Simulation summary

crystal	space group	case	theory	remark	E_surf [J m-2]
Rb2CdF2Cl2	I4/mmm	(100) surface, 4.6 Å film	r2SCAN	-	0.29
RuIr2Co	I4/mmm	(100) surface, 7.5 Å film	PBEsol	doubtful	3.36